When SnGe (R-3m) is calculated with GFN1-xTB (tight binding), the average volume per atom is 28.6 Å³/atom.
When WS3 (Pm-3m, cubic) (+4.5% biaxial strain in the (001) plane) is calculated with optB88-vdW, the average in-plane normal stress (+ tensile, − compressive) is 8.004 GPa.
When Mg3ZnO4 (P4/mmm, tetragonal) (-4.5% uniaxial strain along [001]) is calculated with PET-OMAD-S (machine-learned potential), the average volume per atom is 9.3 Å³/atom.
When Mo3Mn3IrPt (Pm, monoclinic) is calculated with PET-OMat-S (machine-learned potential), the incompressibility is 239 GPa.